B3O8Tc (space group P2_12_12_1) was studied in r2SCANh, where its volume equals 13.5 Å³ per atom.

CaCu$_{5}$V$_{2}$O$_{12}$ (space group P2) was studied in r²SCAN, where its energy of formation equals -1.57 eV per atom.

NbGaAl (space group Imm2) was studied in r²SCAN, where its energy of formation equals -0.17 eV per atom.

Ca2ZnTiO5 (space group Pnma) was studied in r2SCAN+rVV10, where its shear modulus equals 62 GPa and its Young's modulus equals 164 GPa.